Simulation summary

transition-state theory on r2SCAN+rVV10 predicts that the reaction Si-H* + TiCl4 → Si-TiCl3* + HCl (ligand exchange on a hydrogen-ended surface) on H/Si0.5Ge0.5(100)-(2×1) with 1 H on every dimer atom (slab model with a 1.22 nm² lateral cell) (remark: not checked against measurements; one random arrangement of the alloy) has a log10 of the surface reaction rate constant in s⁻¹, starting from the adsorbed state, at 300 °C of 0.0 and a log10 of the surface reaction rate constant in s⁻¹, starting from the adsorbed state, at 400 °C of 1.9.
rev-vdW-DF2 predicts that an adlayer of CN on Ir(111) (1.03 nm² cell) has an average formation energy per adsorbate at a coverage of 1.0 nm⁻², relative to gas-phase CH4, NH3 and H2 of 2.42 eV, an average formation energy per adsorbate at a coverage of 1.9 nm⁻², relative to gas-phase CH4, NH3 and H2 of 2.42 eV, an average formation energy per adsorbate at a coverage of 3.9 nm⁻², relative to gas-phase CH4, NH3 and H2 of 2.47 eV, an average formation energy per adsorbate at a coverage of 5.8 nm⁻², relative to gas-phase CH4, NH3 and H2 of 2.52 eV, an average formation energy per adsorbate at a coverage of 6.8 nm⁻², relative to gas-phase CH4, NH3 and H2 of 2.58 eV and an average formation energy per adsorbate at a coverage of 7.8 nm⁻², relative to gas-phase CH4, NH3 and H2 of 2.67 eV.
LAK on r2SCAN geometries predicts that a Ga atom (bonded to 4 O at 1.84 to 1.87 Å) in a-InGaZnO4 obtained at a quenching rate of 3 K ps⁻¹ (defect-free, melt-quenched sample 2) (remark: such values missed their lab check; a learned potential made the glass) has a ⁷¹Ga quadrupole coupling C_Q (eQV_zz/h) of 10.2 MHz.
HSE06-D3(BJ)//r2SCAN+rVV10 predicts that the reaction O-H* + Ru(tmm)(CO)3 → O-Ru(CO)3(tmm·H)* (Ru(tmm)(CO)3 = tricarbonyl(trimethylenemethane)ruthenium) at a full inhibitor layer of (dimethylamino)trimethylsilane (bound by SiMe3(NMe2) + H* → SiC3H9* + C2H7N; 3.0 per nm²), less one molecule per cell, on hydroxylated m-ZrO2(-111) surface (4.5 bridging OH/nm²) (1.33 nm² of surface per supercell) (remark: not checked against measurements) has a transition-state energy relative to the separated reactants of 0.43 eV, an activation barrier from the adsorbed state of 1.30 eV, an inhibitor-induced shift in transition-state energy (inhibited minus uninhibited surface, each at its best site) of 0.24 eV and an E(adsorbed products) − E(separated reactants) of -0.03 eV.
DFT-r2SCAN gives Ti impurity in the Σ5 (001) twist GB of bcc Mo (Γ = 1/0.99 atoms/nm²) (remark: this method missed its lab check) a solute segregation energy to the lowest-energy site from a substitutional site in bulk Mo (negative if bound) of 0.11 eV.
BEEF-vdW on rescaled rev-vdW-DF2 geometries gives Si in place of one Mo atom 0.1 Å below the Mo/Si-terminated tetragonal MoSi2(110) surface (remark: the same calculation in rev-vdW-DF2 missed its lab check on pure metals) a reaction energy ΔE for host + Si(s) → Si-substituted host + Mo(s) of 1.65 eV and a ΔE_seg (this site minus the equivalent site at 4.6 Å depth) of -2.96 eV.
HSE06 ΔSCF on r2SCAN geometries predicts that a Zn atom (with a share of the trapped electrons; neighbours O at 1.98, 2.04 and 2.08 Å; nearest metal Zn at 2.71 Å; 1.64 Å from the defect) at an O vacancy (charge 0; the missing O was bonded to 1 In and 2 Zn; nearest metals Zn at 1.6 Å, Zn at 1.7 Å, In at 1.9 Å, Zn at 3.0 Å and Zn at 3.0 Å) in a-InGaZnO (In:Ga:Zn = 1:3:6) (remark: not checked against measurements; a learned potential made the glass) has a ΔEB(Zn 2p) with respect to the pristine-film Zn average of 0.30 eV.
DFT-r2SCAN gives F on O's site in amorphous In-Ga-Zn oxide (In:Ga:Zn = 5:1:6) (charge -1, as a fluoride ion, with two electrons trapped near it, with F bonded to In at 2.16 Å, In at 2.30 Å, In at 2.30 Å) (remark: a learned potential made the glass; in a larger cell the conduction band may take its electrons) a highest harmonic vibrational frequency of the defect atoms (host fixed) of 362 1/cm and a Bader charge on that F atom of -0.81 e.
r2SCAN ΔSCF on r2SCAN+rVV10 geometries predicts that a surface O atom (bonded to Hf, and to Mo of the adsorbate; 0.8 Å below the adsorbate-free surface's top heavy atom) beside intact adsorbed MoF6 on amorphous HfO2 surface with OH at an areal density of 6.7 nm⁻² (areal coverage of 0.84 per square nanometer) (remark: its lab check passed, but had no case like this; one small patch, and a learned potential made the glass; partly dissociated, with a bond stretched by over 18%; a bond of the surface opens; less sure, as electrons probably drifted into a level that the hole pulls down) has an O 1s binding energy (referenced to the vacuum level of the adsorbate-free surface, calibrated to one measured line) of 536.18 eV, an O 1s BE shift from the substrate signal of 1.84 eV and a final-state contribution to the O 1s core-level shift relative to the substrate peak of 0.03 eV.
r2SCAN ΔSCF on r2SCAN+rVV10 geometries predicts that a Cl atom (bonded to Al and 2 Ru of the surface; one of 2 alike) of reacted Cl2 (split into 2 × Cl (on Al and Ru)) on clean RuAl(110) (areal coverage of 1.00 per square nanometer) (remark: not checked against measurements; other products may be lower) has a ΔEB(Cl 2p3/2) vs. Cl bonded to Cl in Cl2(g), Φ of the adsorbate-free surface added of -4.24 eV, a chlorine 2p3/2 binding energy shift excluding final-state relaxation (measured from Cl bonded to one neighbouring Cl in Cl2 vapour, aligned to the vacuum level by adding the adsorbate-free work function) of -0.53 eV and a screening contribution to the Cl 2p3/2 binding energy shift vs. Cl bonded to Cl in gaseous Cl2 (adsorbate-free surface work function added) of -3.71 eV.
CCSD(T) with measured sublimation enthalpies and rev-vdW-DF2's formation energy of the solid predicts that the reaction Ni(tmeda)Cl2(g) + Si3H8(g) → NiSi2(s) + tmeda(g) + SiCl2(g) + 4 H2(g) (tmeda: tetramethylethylenediamine) has a change in enthalpy on reaction, ΔH, at 298 K of -0.42 eV.
HISS gives an O vacancy with added N near the interface of SiO2 on Si0.5Ge0.5(001) strained to Si (0.3 Å deep in Si0.5Ge0.5, measured from interface 1) (remark: one site in one model; not checked against measurements) a binding energy of N relative to a free N atom (positive if bound), charge state 0 before and after binding of 5.56 eV, an energy released on binding a free N atom when EF lies at the top of the Si0.5Ge0.5 valence band of 5.56 eV, a BE w.r.t. free N atom (positive = bound, midgap EF in Si0.5Ge0.5) of 6.04 eV and an Eb vs. free N atom (EF = Ec of Si0.5Ge0.5, > 0 if bound) of 6.53 eV.
r2SCAN ΔSCF on r2SCAN+rVV10 geometries gives an O atom (bonded to H and C, and to Ti of the surface; donating an H bond to N) of intact adsorbed iPrOH on clean TiN(100) (areal coverage of 0.86 per square nanometer) (remark: not checked against measurements) an initial-state part of the O 1s shift (relative to O bonded to H and C in gaseous iPrOH, after adding the adsorbate-free surface's work function) of 1.13 eV.
transition-state theory on rev-vdW-DF2//r2SCAN+rVV10 gives tetrakis(dimethylamido)hafnium adsorbed on a full inhibitor layer of methanethiol (bound by MeSH → CH3S* + ½ H2; 6.1 per nm²), less one molecule per cell, on bare Cu(111) (1.48 nm² cell, gas at 10 Pa) (remark: not checked against measurements; the inhibitors move aside, over an unknown barrier; with estimated vibrations) a log10 of the fractional coverage of physisorbed or chemisorbed intact molecules in equilibrium with the gas at 250 °C, not counting reactions of -16.1.
transition-state theory on HSE06-D3(BJ)//r2SCAN+rVV10 gives the reaction MoCl5 → MoCl4* + Cl* at a full inhibitor layer of 1-octanethiol (bound by OctSH + OH* → C8H17S* + H2O; 4.5 per nm²) on a-Al2O3 slab with 7.2 surface OH per nm² (1.11 nm² slab cell, gas phase at 10 Pa) (remark: not checked against measurements; from a constrained structure, not a true saddle; its electronic state is in doubt; one patch of a glass that a learned potential made; the final products' energy is unknown; the slab has a lower form; with estimated vibrations) a log10(net TOF / s⁻¹) at 250 °C, without competing reactions of -22.5, a log10(net TOF / s⁻¹) at 400 °C, without competing reactions of -18.1 and a log10(net TOF / s⁻¹) at 550 °C, without competing reactions of -15.2.
ωB97M-V//ωB97X-D3(BJ) gives loss of H⁻ from gaseous ReO3H⁻ to give ReO3 (remark: not checked against measurements) a D(0 K) of 4.49 eV.
RPBE predicts that a single Cu adatom on Co(0001) with Au in a quarter of its top layer (remark: the added element's arrangement is assumed) has a shortest adatom–Co bond length at the global-minimum site of 2.45 Å, a height h at the preferred adsorption site, above the top atom of the clean surface of 1.42 Å, a Bader charge in the most favourable adsorption site of 0.10 e and a size of the adatom's Hirshfeld spin moment at its lowest-energy binding site of 0.07 μB.
r2SCAN+rVV10//rev-vdW-DF2 gives the surface step cyclo[CH(SiI2)CHCHCHCH]* → (Cp)* + SiI2* on the Si-terminated C54-TiSi2(111) surface (remark: not checked against measurements; the surface itself rearranges) a reaction energy E_rxn, non-interacting separate adsorbates of -0.18 eV.
DFT-r2SCAN predicts that fluorine incorporated in place of oxygen in an amorphous In-Ga-O network (In-to-Ga ratio of 3 to 1) (on a host O site, original nearest neighbours Ga (1.84 Å), Ga (1.98 Å), In (2.24 Å) and In (2.43 Å)) (remark: a learned potential made the glass; not checked against measurements; one site in one model; in a larger cell the conduction band may take its electrons) has an E_CBM - E(+1/-1) of -1.52 eV.
DFT-r2SCAN gives the C(Si)–C(i) pair in Si (charge 0, D2d symmetry, local vibrational mode: the 3rd highest of 3) (remark: the ground state's spin is unsure) a fractional contribution of one of the defect's two carbon atoms to the kinetic energy of the mode of 0.26, a fraction of the mode's kinetic energy on the other of the two defect C atoms of 0.26, a kinetic energy fraction of the mode localised on the largest contributor of the 4 Si neighbours at 1.90 Å from the defect C of 0.11, a mode KE fraction on one Si at 1.90 Å from defect C (2nd highest of 4 values) of 0.11, a 3rd highest kinetic energy distribution (KED) fraction among the 4 silicon atoms 1.90 Å from the defect's carbon of 0.10 and a 4th largest fractional contribution to the mode kinetic energy among the 4 Si neighbours 1.90 Å away from the C of the defect of 0.10.
dielectric-dependent range-separated hybrid r2SCAN predicts that a single Sb atom adsorbed on a suspended 2H-MoS2 monolayer has a charge state with the lowest formation energy at midgap EF of 0.00 e, an upper limit of the stable charge-state range of 1 e and a lowest stable charge state of -1 e.
HSE06 on r2SCAN geometries gives a Zn atom (with a share of the trapped electrons; neighbours O at 1.88 and 2.03 Å; H at 1.76 Å; nearest metal In at 2.68 Å; 1.47 Å from the defect) at an O vacancy holding one H (charge -1; as H on metal; the missing O was bonded to 2 In and 2 Zn; nearest metals Zn at 1.5 Å, In at 2.1 Å, In at 2.2 Å, Zn at 2.4 Å and In at 3.4 Å) in amorphous In-Ga-Zn oxide (In:Ga:Zn = 2:1:1) (remark: such values missed their lab check; a learned potential made the glass; it may ionize in a larger cell; metals trap two of the electrons, and in HSE06 such forms are almost never as stable as charge +1) a ⁶⁷Zn quadrupole coupling C_Q (eQV_zz/h) of -17.8 MHz and a quadrupolar asymmetry of 0.76.
r2SCAN with semicore states predicts that an In atom (bonded to 6 O at 2.10 to 2.43 Å) in In-Zn-O in the amorphous phase (In:Zn at. ratio 1:1) (defect-free, melt-quenched sample 4) (remark: such values missed their lab check, which had only other elements; a learned potential made the glass) has a ¹¹⁵In quadrupolar coupling constant C_Q of -181 MHz.
DFT-r2SCAN gives substitutional S on the Si sublattice at the (211) twin boundary in C11b WSi2 (Si substitutional site, 2.0 Å off the boundary plane, 1 solute/0.85 nm²) (remark: not checked against measurements) an E_seg vs. substitutional solute in bulk WSi2 (E_seg < 0: segregation favored) of -0.25 eV.
r2SCAN-D4//ωB97X-D3(BJ) gives the gas-phase dissociation AlEt2 → AlEt + C2H5 (remark: not checked against measurements) a bond dissociation energy D_0 of 1.75 eV.
optB88-vdW//rev-vdW-DF2 gives the reaction 1/2 [RhCl(CO)2]2(g) + 4/3 SiH3CH3(g) → RhSi(s) + 1/3 SiHCl3(g) + 2 CO(g) + 11/6 H2(g) + 4/3 CH3(g) (remark: this method missed its lab check, putting depositions too far uphill) a reaction energy (electronic) of 2.06 eV, a ΔG at 200 °C with each gas at 1 bar of -0.51 eV, a ΔG at 300 °C with each gas at 1 bar of -0.98 eV and a ΔG at 400 °C with each gas at 1 bar of -1.45 eV.
HSE06 (relaxed in HSE06) + transition-state theory with r2SCAN prefactors predicts that interstitial H in amorphous In-Ga-Zn oxide (In:Ga:Zn = 3:2:1) (mean over samples) (remark: a learned potential made the glass; the activation energy is too high, to judge by measurements) has a diffusion activation energy of the defect (charge state +1, 100–400 °C) of 1.18 eV.
B2GP-PLYP-D3(BJ)//ωB97X-D3(BJ) predicts that the reaction FeI2(CO)4(g) + e⁻ → FeI2(CO)3(g) + CO⁺(g) + 2e⁻ (remark: not checked against measurements; a ground state's spin is unsure) has an Eth (thermochemical, 0 K) of 15.59 eV.
r2SCAN + Boltzmann transport with a constant mean free path predicts that LuRhSn in P-62m (r2SCAN structure) (remark: this method missed its lab check) has a Hall carrier density at 295 K from the absolute value of the average Hall coefficient of 2.03 ×10²² cm⁻³ and a Hall mobility at 295 K normalized to a 1 nm mean free path of 1.71 cm² V⁻¹ s⁻¹.
PBEsol with a finer k-mesh on r2SCAN+rVV10 geometries predicts that the Rh(111)/Pca2_1-Hf0.5Zr0.5O2(111)/Rh(111) junction in short circuit (6 cation planes thick, ordered alloy, fcc Rh strained to fit the film, abrupt single-domain model, polarization counted from cubic fluorite, polarized from bottom to top, with one O vacancy just under cation plane 2 from the bottom (by its place in the cubic fluorite), on a site that is threefold in the bulk, one per 45 Å², neutral cell) (remark: not checked against measurements; the defect is spread over several sites) has a vacancy formation energy E_f (O2 reference at 0 K, no correction) of 4.14 eV.
DFT-PBEsol gives the B step (close-packed, with a triangular microfacet) on the (111) surface of CoSi2 (structure: fluorite (C1), reconstruction: none, terrace termination: full Si-Co-Si layer, step height: one layer, vicinal surface: (221), terrace width: 10.8 Å, edge termination: third lowest in PBEsol energy at mid-range μ, least coordinated atom: Co (CN 4), Si deficiency relative to bulk and terraces: 1 per period, reported site: Si (CN 8, cutoff 2.76 Å)) a displacement Δz from the ideal bulk site along the outward normal of the vicinal surface of -0.11 Å and an average bond length change relative to bulk of -2.3 %.
DD-RSH-CAM gives the Re(C) defect in cubic diamond (C) (remark: not converged with the cell's size; spin-orbit coupling matters here, and is left out; less sure for a partly filled d or f shell) an E(0/-1) - E_VBM of 3.32 eV and an E_CBM - E(0/-1) of 2.23 eV.